Calculations on B₂SbAs (space group P-4m2, tetragonal) with HSE06 (remark: doubtful: it includes the strain energy of another functional's geometry) yield a mixing energy relative to BSb and BAs in the F-43m structure of 70.70 meV/atom.